Q: What does r²SCAN+rVV10 give for the reaction Al-O + NH3 → Al-NH2 + H-O of one molecule with one Al-O bond in amorphous Al3O3N (lowest found in a search over such bonds) (remark: barely checked against measurements; a learned potential made the glass; probably about 0.2 eV too low, to judge by coupled cluster on molecules; the search is unsure in glasses with a metal; the attacked bond doesn't fully break; a higher saddle may lie on the way)?
A: The TS energy (relative to the isolated molecule and bare glass) is 0.99 eV.

Task: estimate the DFT (r2SCAN) result for an O atom (bonded to 2 In and 2 Zn; to 3 In and 1 Zn without the defect; 3.81 Å from the defect) at an O vacancy holding one H (charge -1; as H on metal; the missing O was bonded to 1 In, 1 Ga and 2 Zn; nearest metals Ga at 1.8 Å, Zn at 2.1 Å, In at 2.4 Å, Zn at 2.7 Å and Ga at 3.2 Å) in amorphous multicomponent oxide with In, Ga and Zn cations in a mole ratio of 3:2:1 (remark: such values missed their lab check; a learned potential made the glass; it may ionize in a larger cell; metals trap two of the electrons, and in HSE06 such forms are almost never as stable as charge +1).
Answer: nuclear quadrupole coupling constant C_Q of ¹⁷O 2.62 MHz and asymmetry ηQ of the quadrupole coupling tensor 0.88

Q: What does RPBE//rev-vdW-DF2 give for the reaction Ir(C2H4)2(Cp)* → Ir(C2H4)2* + (Cp)* on Ir(211) precovered with 7.7 O per nm² (1.82 nm² cell) (remark: the barrier may be too high, as the path starts above the reactants' lowest state; a lower path may have been missed; any barrier to entering the layer is left out; DFT didn't follow the whole path)?
A: The transition-state energy referenced to the vapor-phase reactant is 1.55 eV.

Q: What does LAK on r²SCAN geometries give for an O atom (bonded to 4 Zn; 2.90 Å from the defect) at interstitial H (charge -1; as a hydroxyl; nearest metals Zn at 2.2 Å, Zn at 2.3 Å, Zn at 2.3 Å, Zn at 2.4 Å and Zn at 2.5 Å) in amorphous Ga-Zn oxide (Ga:Zn = 1:5) (remark: such values missed their lab check; a learned potential made the glass; it may ionize in a larger cell; metals trap two of the electrons, and in HSE06 such forms are almost never as stable as charge +1)?
A: The nuclear quadrupole coupling constant C_Q of ¹⁷O is 2.91 MHz.

Q: What does HSE06//r²SCAN+rVV10 give for an isolated N atom adsorbed on the basal plane of single-layer 1T-ZrS2 (remark: the same calculation in r2SCAN+rVV10 missed its lab check on barriers; the adatom is metastable, as it's lower once it enters or rearranges the surface; it may sink or react before it hops; may depend on the cell and k-mesh)?
A: The adatom migration barrier for hopping in the most favorable direction is 1.414 eV.

Task: estimate the harmonic transition-state theory on optB88-vdW//rev-vdW-DF2 result for the reaction Co(tmeda)Cl2* → Co(CH3N(CH3)CH2CHN(CH3)CH3)Cl2* + H* on Si-terminated CoSi2(111) precovered with 8.1 Cl per nm² (1.49 nm² cell, tmeda: tetramethylethylenediamine) (remark: the same calculation in rev-vdW-DF2 missed its lab check on clean surfaces' barriers; the barrier may be far too high, as the path may not begin at the reactant's lowest pose; the surface itself rearranges; may be too fast, as any rise to the separated fragments isn't counted).
Answer: log10(reaction probability per collision from the gas) at 300 °C, site blocking by the layer ignored -15.4

Q: What does hybrid DFT (HSE06) give for a substitutional germanium impurity at the gallium site adjacent to a nitrogen vacancy defect in alpha-gallium mononitride (net magnetization 0 μB (q = +2), 1 μB (q = +1), metastable geometry for q = +1) (remark: the pair isn't bound at some charges; such values missed their lab check)?
A: The emission FWHM at 0 K for hole capture in charge state +1 is 0.37 eV.

Task: estimate the r²SCAN on HSE06 geometries result for a substitutional vanadium impurity at the silicon site in 4H-carborundum (4H polytype, charge -1, spin 1, on the quasi-cubic site of Si, about C3v symmetry, nucleus: C with 3 Si at 1.85 Å and 1 V at 2.06 Å, 2.06 Å from the atom with the most spin).
Answer: atomic spin population (Voronoi partitioning) 0.006 electrons

Q: What does DD-RSH-CAM give for a substitutional cobalt impurity at the dysprosium site in cubic dysprosium sesquioxide (8a site, CN = 6 (O), d_avg = 2.28 Å) (remark: this method missed its lab check on levels)?
A: The zero-phonon line for electron capture in charge state 0 is 3.62 eV, the lattice reorganization energy λ (e⁻ capture, initial q = 0) is 1.39 eV, the mean energy of the phonons coupled to electron capture by a center of charge 0 is 65 meV, the lower-bound Huang-Rhys factor for capture of an electron by the defect with charge 0 is 21.5, the classical energy barrier to non-radiative electron capture by the defect in charge state 0 is 0.90 eV and the PL peak position for radiative electron capture by the 0 charge state is 2.24 eV.

Q: What does r²SCAN+rVV10 give for a PtSSe monolayer (Se-Pt-S from the bottom) on ZrS2, the upper layer displaced by 5/12 of the long diagonal of the cell relative to AbC CbA stacking (commensurate cell strained to a common lattice, A/B/C lettering from the lowest plane up, upper case for anions, AbC AcB at a shift of 1/3) (remark: not checked against measurements)?
A: The stacking energy with respect to AbC AcB is 10.27 meV per unit cell, the d_int (distance between the layers' facing atomic planes) is 3.140 Å and the electrostatic potential of the top vacuum region relative to the bottom one is -679.7 mV.

Task: estimate the LAK on r²SCAN geometries result for a Zn atom (bonded to 4 O at 1.92 to 1.99 Å) in amorphous multicomponent oxide with In, Ga and Zn cations in a mole ratio of 5:1:6 (defect-free, melt-quenched sample 5) (remark: such values missed their lab check; a learned potential made the glass).
Answer: ⁶⁷Zn quadrupole coupling constant (C_Q) 20.9 MHz

Task: estimate the LAK on r²SCAN geometries result for an O atom (bonded to 1 In, 1 Ga and 2 Zn; 2.77 Å from the defect) at an O vacancy with one H 2.6 Å away (charge -1; as H on metal; the missing O was bonded to 3 In and 1 Zn; the metals nearest to the vacant site are Ga at 1.7 Å, In at 1.7 Å, In at 2.5 Å, In at 2.9 Å and Zn at 3.2 Å) in amorphous In-Ga-Zn oxide (In:Ga:Zn = 4:1:1) (remark: such values missed their lab check; a learned potential made the glass; metals trap two of the electrons, and in HSE06 such forms are almost never as stable as charge +1).
Answer: nuclear quadrupole coupling constant C_Q of ¹⁷O -2.19 MHz

Q: What does TASK on r²SCAN geometries give for the Ia-3 phase of In2O3 with thallium incorporated at 1.56% of its indium sites (4.8×10²⁰ dopants per cm³) (ordered array of neutral impurities, 6 nearest-neighbor O, pure host's r2SCAN lattice, local symmetry 2, spin-orbit coupling neglected) (remark: not checked against measurements; another form is close in energy, and other methods may prefer it)?
A: The relative conduction band velocity at EF assuming one electron per dopant (doped over undoped, with the dopant-array band-folding correction) is 0.95, the spectral weight of the unfolded conduction band at the level corresponding to one electron per dopant is 90 %, the projection of the conduction band onto Tl atoms at the Fermi energy for one electron per dopant atom is 7.9 % and the replaced-atom character of the undoped conduction band at the energy corresponding to a filling of one electron per dopant is 0.9 %.

Task: estimate the DFT (r2SCAN) result for the Cl_O defect in a-In-Ga-O (In/Ga = 1/1) (remark: a learned potential made the glass; not checked against measurements; a lower hop is often missed; one hop doesn't show how mobile it is).
Answer: standard deviation over sites of the lowest single-hop barrier for Cl migration, charge +1 0.54 eV

Q: What does HSE06 (partly with r²SCAN force constants) + T-matrix and Boltzmann transport give for a substitutional gadolinium impurity at the indium site in zinc-blende indium monoarsenide (charge state q = 0) (remark: the same calculation in r2SCAN missed its lab check)?
A: The 300 K lattice thermal conductivity at a defect density of 1E17 cm-3 is 27.2 W m-1 K-1, the κph (T = 300 K, n_def = 1 × 10¹⁸ cm⁻³) is 26.5 W m-1 K-1, the κL at 300 K with 1 × 10¹⁹ defects/cm³ is 22.2 W m-1 K-1, the phononic thermal conductivity at 300 K with 1 × 10²⁰ defects per cubic centimeter is 13.7 W m-1 K-1 and the κL at 300 K with 1 × 10²¹ defects/cm³ is 6.72 W m-1 K-1.

Q: What does LAK on r²SCAN geometries give for an In atom (bonded to 5 O at 2.06 to 2.35 Å) in amorphous In-Ga-Zn oxide (In:Ga:Zn = 2:1:2) (defect-free, quenched sample 5) (remark: such values missed their lab check, which had only other elements; a learned potential made the glass)?
A: The quadrupole coupling constant C_Q of ¹¹⁵In is -223 MHz.

Task: estimate the r²SCAN ΔSCF on r²SCAN+rVV10 geometries result for an F atom (in a molecule with no bond to the surface; bonded to C; F-C 1.31 Å; one of 4 alike) of intact adsorbed hexafluorobutadiene on amorphous SiO2 with 4.1 OH per nm² (coverage 0.69 per nm²) (remark: not checked against measurements; one small patch, and a learned potential made the glass; the surface is metastable, as it has a lower form).
Answer: ΔBE F 1s vs. gaseous C4F6 reference (F bonded to C, r(F–C) 1.31 Å) -0.78 eV, initial-state part of the F 1s shift (relative to F bonded to C in gaseous C4F6, F-C 1.31 Å) 0.04 eV and final-state (screening) part of the F 1s shift (relative to F bonded to C in gaseous C4F6, F-C 1.31 Å) -0.82 eV

Task: estimate the LAK on r²SCAN+rVV10 geometries result for Mo-site-doped 2H-MoSe2 (P63/mmc) with an atomic ratio V/(Mo + V) of 4.17% (6.7×10²⁰ cm⁻³) (bulk layered host at its undoped r2SCAN+rVV10 lattice constants, regularly spaced neutral dopants, without spin-orbit effects) (remark: the same calculation in HSE06 missed its lab check).
Answer: calculated change in Eg with doping (host-like valence edge to host-like conduction edge) -0.045 eV

Q: What does r²SCAN+rVV10 give for a C atom (bonded to 3 H and C; one of 6 alike) of intact adsorbed SiH2(NHtBu)2 on bare Cu(111) surface (adsorbed at a surface density of 0.67 × 10¹⁴ per cm²)?
A: The bonded C–H distance is 1.09 Å, the C-C bond distance is 1.53 Å and the vertical offset Δz from the highest non-H atom of the pre-adsorption surface is 5.5 Å.

Task: estimate the harmonic transition-state theory on RPBE//rev-vdW-DF2 result for the reaction CH2C(O)CHC(O)O* + O* → CHC(O)CHC(O)O* + OH* on Pt(111).
Answer: log10 k_fwd (s⁻¹ per site, unit coverages) at 200 °C -2.6, log10 k_fwd (s⁻¹ per site, unit coverages) at 300 °C 0.2, log10 k_fwd (s⁻¹ per site, unit coverages) at 400 °C 2.1 and log10 of the reverse rate coefficient in s⁻¹ per surface site at 300 °C, for unit coverages of the reacting species 2.8

Task: estimate the r²SCAN-D4//ωB97X-D3(BJ) result for the gas-phase dissociative electron attachment e⁻ + YCl2(OSiMe3) → YCl2⁻ + OSiMe3 (remark: not checked against measurements).
Answer: thermodynamic threshold energy at 0 K 4.45 eV

Q: What does hybrid DFT (HSE06) give for Cl on O's site next to Nb on Zr's site in monoclinic ZrO2 (space group P21/c) (charge -1, spin 1/2, on the O site with 3 Zr at a mean 2.09 Å, about C1 symmetry, nucleus: Zr with 6 O at 2.03 to 2.26 Å and 1 Cl at 2.61 Å, 3.62 Å from the atom with the most spin)?
A: The atomic spin population (Voronoi partitioning) is 0.002 electrons and the s-projected spin magnetization within the atom's PAW sphere is 0.002 electrons.

Task: estimate the r²SCAN on HSE06 geometries result for a substitutional copper impurity at the gallium site in zinc-blende gallium monophosphide (charge -1, spin 1/2, about C1 symmetry, nucleus: Ga with 4 P at 2.34 to 2.37 Å, 3.87 Å from the atom with the most spin) (remark: the isotropic part lacks core polarization; in a test radical the isotropic part was over 25% off the all-electron value).
Answer: ⁶⁹Ga isotropic hyperfine coupling -28.5 MHz and axial hyperfine coupling constant b of ⁶⁹Ga (with A∥ = a + 2b) -0.93 MHz

Task: estimate the r²SCAN with a full core hole result for an O atom (neighbours Ga at 1.77 Å (which has 4 O), Ga at 1.79 Å (4 O); 2.46 Å from the defect) at an O vacancy (charge 0; the missing O was bonded to 1 In, 2 Ga and 1 Zn; nearest metals Ga at 1.6 Å, In at 2.1 Å, Ga at 2.2 Å, Zn at 2.5 Å and Ga at 2.9 Å) in amorphous InGaZnO4 of low density (4.75 g/cm³) (1 eV broadening, energy scale calibrated to ZnO's measured peak) (remark: such values missed their lab check; a learned potential made the glass).
Answer: leading-edge position of the O K-edge XAS at σ_abs = 0.25 Mb 531.18 eV, center of gravity of the O K-edge absorption from 528 to 548 eV 538.49 eV, 1st peak energy in O K-XANES (of 5 peaks) 534.7 eV, photon energy of O K-edge absorption peak 2 of 5 537.3 eV, oxygen K-edge NEXAFS peak position (3rd peak out of 5) 539.2 eV and O K-edge XANES peak energy (peak 4 of 5) 543.4 eV